Compound & Symmetry & Functional & Result \\
\hline
orthorhombic Zn8Au3La3 & No. 71 & r²SCAN & electrons per atom (filled shells, Zn 3d) 10; band centre from the Fermi level (filled shells, Zn 3d) -7.53 eV \\
tetragonal Pt4Rh4Cr & No. 139 & r²SCAN & interband ε2 (3 eV) 18; interband ε2 (5 eV) 4.6 \\
TiVGeC & P63mc & r²SCAN & magnetisation 0.11 T; spin polarisation at Fermi level -1 % \\
rhombohedral Zn6IrRhBa2 & No. 166 & r²SCAN & states at Fermi level with spin-orbit coupling 0.45 per eV per atom \\
TlNpTiO6 & P312 & r2SCAN shifted to the HSE06 gap + SOC & refractive index at 589 nm (across c) 2.56; refractive index at 589 nm (along c) 2.45 \\
rhombohedral Sc8CTe3Se3 & No. 166 & r²SCAN & mean Bader charge (Sc) 1.52 e; mean Bader charge (C) -2.60 e; mean Bader charge (Te) -1.48 e; mean Bader charge (Se) -1.69 e \\
monoclinic Sc2CuB4O10 & No. 14 & r²SCAN & shear modulus 124 GPa; Young's modulus 308 GPa; Poisson ratio 0.25; density 4.15 g/cm³; hydrostatic bulk modulus 200 GPa; universal anisotropy index 0.21 \\
rhombohedral GaAg2Ca & No. 166 & r²SCAN & mean Bader basin volume (Ca) 14.9 Å³; mean Bader basin volume (Ag) 25.3 Å³; mean Bader basin volume (Ga) 21.6 Å³ \\
Sr2CaCu9 & R-3m & r²SCAN & field gradient Vzz (Sr) -1.53 ×10²¹ V/m²; field gradient's asymmetry (Sr) 0.00; quadrupole coupling size (Sr) 11.3 MHz; highest NQR line (Sr) 1.88 MHz; field gradient Vzz (Ca) 3.34 ×10²¹ V/m²; field gradient's asymmetry (Ca) 0.00 \\
monoclinic AlNiCu2S4 & No. 5 & HSE & calculated band gap 0.2 eV \\
trigonal BiAcLiH & No. 156 & r²SCAN & calculated least direct gap with spin-orbit coupling 1.31 eV \\
orthorhombic TeSO4 & No. 46 & r²SCAN & electrons per atom (filled shells, Te 5s) 1.5; band centre from the valence band top (filled shells, Te 5s) -8.95 eV; electrons per atom (filled shells, Te 5p) 1.8; band centre from the valence band top (filled shells, Te 5p) -5.37 eV; electrons per atom (filled shells, S 3p) 2.1; band centre from the valence band top (filled shells, S 3p) -5.35 eV \\
orthorhombic BiMn2O6As & No. 62 & r2SCAN+U & mean electron effective mass 0.97 electron masses \\
monoclinic SnPTe3 & No. 7 & r2SCAN+rVV10 & electrons per atom (filled shells, Sn 5s) 1.9; band centre from the valence band top (filled shells, Sn 5s) -5.79 eV; electrons per atom (filled shells, Sn 5p) 1.9; band centre from the valence band top (filled shells, Sn 5p) -3.27 eV; electrons per atom (filled shells, P 3p) 3.2; band centre from the valence band top (filled shells, P 3p) -5.73 eV \\
orthorhombic PtAc4LiO8 & No. 65 & r²SCAN & energy above hull 0.0 meV/atom; cohesive energy 6.12 eV/atom; density 9.12 g/cm³; formation energy with spin-orbit coupling -2.967 eV/atom \\
orthorhombic Cu3PbTeO7 & No. 62 & r2SCAN+U & electrons per atom (filled shells, Te 5s) 0.7; band centre from the valence band top (filled shells, Te 5s) -10.17 eV; electrons per atom (filled shells, Te 5p) 1.3; band centre from the valence band top (filled shells, Te 5p) -5.98 eV; electrons per atom (filled shells, O 2p) 5.1; band centre from the valence band top (filled shells, O 2p) -3.22 eV \\